Task: estimate the r2SCAN+rVV10 result for Sc4Al3GaO12 (P-1).
Answer: mh* (harmonic average over directions) 1.177 m0

Q: What does SevenNet-0 (machine-learned potential) give for AgAl2O3I (Cm) (remark: doubtful: it relaxed to a cell whose proportions differ from the given one's by over 8%)?
A: The formation enthalpy is -1.92 eV per atom.

Q: What does r2SCAN give for RbMgSbI6 (P312)?
A: The lowest zone-center optical phonon frequency (negative if imaginary) is 24.81 cm⁻¹, the mean clamped-ion dielectric constant is 4.010, the directionally averaged long-wavelength refractive index is 2.002 and the birefringence (ne − no) is -0.275.

Task: estimate the HSE12s result for ordered Ga0.25Al0.75As (P-3m1).
Answer: density of states N(E) averaged over approximately EF ± 0.2 eV 0.211 states/eV per atom

Task: estimate the r2SCAN result for V5Ni (Cmmm) (using the V5Pt cell parameters).
Answer: lowest zone-center optical phonon frequency (negative if imaginary) 131.2 cm⁻¹

Task: estimate the r2SCAN result for Ta2CrCu (Fm-3m) (remark: without LO-TO splitting).
Answer: highest phonon wavenumber at q = 0 (without LO–TO splitting) 250 cm⁻¹

Q: What does MACE-MPA-0 (machine-learned potential) give for Os2O5 (C2/m)?
A: The formation enthalpy is -1.03 eV per atom.

Task: estimate the MEAM (force field) result for Si5C (P-6m2) (-2% uniaxial strain along [1-100]).
Answer: lowest zone-center optical phonon frequency (negative if imaginary) 71.43 cm⁻¹

Task: estimate the HSE06+BSE result for Hf2SnGeO8 (C222).
Answer: refractive index at 589 nm including excitonic effects 2.053

Q: What does rVV10 give for ordered AlSeBr0.25Cl0.25I0.5 (P1) (using the Al4Te4BrClI2 cell parameters)?
A: The calculated energy gap is 1.64 eV.

Q: What does optB86b-vdW+U give for CaAuGe (P-6m2) (on the lattice of BaAuGe)?
A: The density of states N(E) averaged over approximately EF ± 0.2 eV is 0.501 states/eV per atom and the Fermi-surface average of vF is 6.021 10⁵ m/s.

Task: estimate the r2SCAN result for SrCu5 (F-43m).
Answer: density 7.354 g cm⁻³, average nearest-neighbor distance ⟨dNN⟩ 2.649 Å, a 7.154 Å and average nearest-neighbor distance around Cu (CN = 6) 2.616 Å

Q: What does HSE06 give for B3PAsSb (P3m1)?
A: The calculated energy gap is 1.09 eV.

Q: What does PBEsol give for tungsten silicide (Fddd)?
A: The density of states N(E) averaged over approximately EF ± 0.4 eV is 0.314 states/eV per atom and the maximum zone-centre vibrational frequency of the computational cell is 429.2 cm⁻¹.

Task: estimate the LDA result for MgPb4SSe4 (R3m).
Answer: mh* (harmonic average over directions) 0.587 m0

Task: estimate the PBEsol result for K2TiTeO6 (Fm-3m) (remark: doubtful: two programs disagree under PBEsol).
Answer: median optical transition energy 5.575 eV